With LAK + Boltzmann transport with a constant relaxation time, we obtain for the lithium nickel nitride Li5Ni3N3 [P-62m] (crystal structure from r2SCAN) (remark: the same calculation in r2SCAN missed its lab check on Hall coefficients for a constant mean free path; a component's sign depends on the scattering that is assumed; so anisotropic that a polycrystal's value can lie far from the mean; numerically unsure, as it hardly conducts in one direction) an ordinary Hall coefficient R_0 at 295 K in a weak field parallel to a (negative for electron-like carriers) of -0.506 ×10⁻¹⁰ m³/C, an ordinary weak-field Hall coefficient at 295 K with the field along the c axis (negative for electron-like carriers) of -18.3 ×10⁻¹⁰ m³/C and an ordinary ⟨R_H⟩ (295 K, B → 0, orientation average) of -6.44 ×10⁻¹⁰ m³/C.